First-principles data

- TaMoNiAl (F-43m): DFT-r2SCAN cell length a 6.166 Å
- corundum-type dititanium trioxide, Li_{Ti}, 1 out of 16: DFT-r2SCAN cell length a 5.067 Å, length of lattice vector c 13.80 Å, average distance from the impurity site to the 6 nearest atoms 2.122 Å, relative change in mean atomic volume -0.873 %
- SrMgNiGa (#160), La_{Sr}, 1 out of 8: DFT-r2SCAN cell length a 4.270 Å, length of lattice vector c 17.62 Å, average distance from the impurity site to the 11 nearest atoms 3.347 Å, relative change in mean atomic volume -0.377 %
- Cd₂Hg₂SSe₃ (#6): DFT-r2SCAN cell length a 7.034 Å, unit-cell edge length b 4.309 Å, length of lattice vector c 7.468 Å
- ScZn₂ (#191): DFT-r2SCAN cell length a 4.307 Å, length of lattice vector c 3.193 Å, ρ 5.688 g/cm^3, mean nearest-neighbour distance 2.643 Å, min. internuclear distance 2.487 Å
- BaPtAuAs₂ (#67): DFT-r2SCAN cell length a 6.525 Å, unit-cell edge length b 6.534 Å, length of lattice vector c 10.30 Å
- MgTi₄InC₂ (#187), Au_{Mg}, 1 out of 4: DFT-r2SCAN cell length a 3.101 Å, length of lattice vector c 14.42 Å, average distance from the impurity site to the 12 nearest atoms 3.085 Å, relative change in mean atomic volume -1.771 %
- Au₅Cu₄Ge (#123): DFT-r2SCAN cell length a 3.101 Å, length of lattice vector c 15.84 Å, ρ 14.29 g/cm^3, mean nearest-neighbour distance 2.684 Å, min. internuclear distance 2.654 Å